Computed values

## Cd2SeTe in Cm, no. 8, (001) plane strained biaxially by +1%
bond-order (force field) results
energy difference ΔE with respect to the unstrained lattice: 1.550 meV atom⁻¹
average in-plane normal stress (+ tensile, − compressive): 0.755 GPa

## TiMo2ReS8 in Pmm2, no. 25, biaxially strained by +1% in the (010) plane, cell otherwise fixed
PBE+D3(BJ) results
near-Fermi-level density of states (DOS, window half-width ≈ 0.4 eV): 0.439 states/eV per atom
energy difference ΔE with respect to the unstrained lattice: 2.376 meV atom⁻¹
average in-plane normal stress (+ tensile, − compressive): 2.294 GPa

## CoNiGeSi in Pmn21, -0.75% uniaxial strain along [100]
CHGNet 0.3.0 (machine-learned potential) results
V/N: 12.7 A^3/atom

## PtPdNi2Si4 in Pm, no. 6, (010) plane strained biaxially by -1.2%
RPBE results
calculated bandgap: 0.00 eV

## Ba2ZrTiO6 in P4/mmm, no. 123
PBEsol results
remark: doubtful
harmonic average of the effective mass of holes over crystal directions: 1.210 m0

## GaAlSb2 in Cm, no. 8
r2SCAN results
energy difference ΔE with respect to the Cm arrangement having 56% dissimilar-atom pairs: -0.220 meV atom⁻¹

## TiTa5Al2C4 in P3m1, no. 156, uniaxially strained by -1.6% along [11-20]
PBE results
near-Fermi-level density of states (DOS, window half-width ≈ 0.4 eV): 0.275 states/eV per atom

## LuCo3B2 in P6/mmm, no. 191, lattice parameters set to ScCo3B2 values
PBE results
near-Fermi-level density of states (DOS, window half-width ≈ 0.2 eV): 0.548 states/eV per atom
highest spin magnetic moment among all atomic sites: 0.000 Bohr magnetons

## Mo2Ti2CN3 in R3m, no. 160
r2SCAN results
V/N: 9.9 A^3/atom

## ZrSi5N8 in Pm
GFN1-xTB (tight binding) results
harmonic average of the effective mass of holes over crystal directions: 2.107 m0
Hill shear modulus: 52.47 GPa
isotropic Young's modulus in the Voigt–Reuss–Hill (VRH) scheme: 141.3 GPa
isotropic Poisson ratio (VRH): 0.346
longitudinal sound speed in the polycrystalline material: 8.111 km s⁻¹

## W6ZnSiTe6 in P-6, no. 174, lattice parameters set to W6ZnSiSe6 values
r2SCAN results
near-Fermi-level density of states (DOS, window half-width ≈ 0.4 eV): 0.348 states/eV per atom

## CdZn2SeTe2 in Cm, no. 8, (010) plane strained biaxially by +1.2%
PBE0@PBE results
calculated bandgap: 2.03 eV

## GeSb2Se4 in I-4m2, no. 119
PBEsol results
formation enthalpy: -0.18 eV atom⁻¹

## Ni6GaAl in P4/mmm, +1% biaxial strain in the (001) plane
PET-OMat-S (machine-learned potential) results
V/N: 11.4 A^3/atom

## ZrO2 in Pca2_1, no. 29, (100) plane strained biaxially by +1%
mBJ results
harmonic average of the effective mass of holes over crystal directions: 2.086 m0

## Sc2TiSiO7 in Cm, no. 8, uniaxially strained by +1% along [100]
PBEsol results
energy difference ΔE with respect to the unstrained lattice: 0.730 meV atom⁻¹
applied uniaxial stress (σ > 0 for tension): 2.014 GPa

## ZrTi2NbSi8 in Pmm2, no. 25
PBEsol results
formation enthalpy: -0.64 eV atom⁻¹

## HfZr2NbO8 in P-4m2, -2% biaxial strain in the (110) plane
MACE-MPA-0 (machine-learned potential) results
V/N: 11.1 A^3/atom

## HfTi3Si2Ge2 in Pm, no. 6, uniaxially strained by -2% along [100]
PBEsol results
calculated bandgap: 0.00 eV

## CsS2 in I4/mmm
LDA results
remark: without LO-TO splitting
highest phonon wavenumber at q = 0 (without LO–TO splitting): 602 1/cm

## CsBr in P6_3/mmc, no. 194
PBE0 results
calculated minimum direct band gap: 5.944 eV
experimental value: CsBr (Pm-3m): band gap = 7.3 eV

## ScAlN2 in R-3m, no. 166
PBEsol results
calculated bandgap: 0.43 eV

## BaCaNb2O6 in P4/mmm, no. 123
SevenNet-l3i5 (machine-learned potential) results
lowest ω_opt(Γ) (< 0 if imaginary): -98.85 1/cm

## beta-PbO2 in P4_2/mnm, no. 136, uniaxially strained by -3% along [001]
PBE results
average transverse strain: 1.391 %